[rev-vdW-DF2] Ge2BiScO5 [No. 156]: D_calc = 6.086 g/cm3, nearest-neighbor distance averaged over all atoms = 2.083 Å, unit-cell edge length a = 3.299 Å, c-axis length = 13.87 Å, average of the 3 shortest interatomic distances from the Bi site = 2.386 Å
[PET-OMat-S (machine-learned potential)] In4GaN2As3 [No. 160]: formation energy from the elements = 0.13 eV/atom
[PET-MAD-S 1.6 (machine-learned potential)] SiZr5N6 [No. 12]: frequency of the lowest Γ-point optical mode (negative values denote imaginary frequencies) = -241.1 cm^-1
[PBEsol] Ca2BiTaO6 [No. 25]: D_calc = 5.764 g/cm3, nearest-neighbor distance averaged over all atoms = 2.048 Å, unit-cell edge length a = 3.873 Å, b = 7.779 Å, c-axis length = 5.413 Å, average of the 8 shortest interatomic distances from the Ca site = 2.696 Å